compound, system, theory, remark, mean bond distance around Sm [angstrom], effective coordination number of Sm, mean bond distance around Sc [angstrom], effective coordination number of Sc
SmScO3 (4H), "fully relaxed, space group P31c", r²SCAN+rVV10, not checked against measurements; the 4H hexagonal cell's phonons weren't tested, 2.362, 5.8, 2.101, 5.8